Simulation summary

Task: estimate the PET-OMAD-S (machine-learned potential) result for monoclinic As2InP2Tl3 (C2, no. 5) (remark: without LO-TO splitting).
Answer: highest optical phonon frequency at Γ 301 cm^-1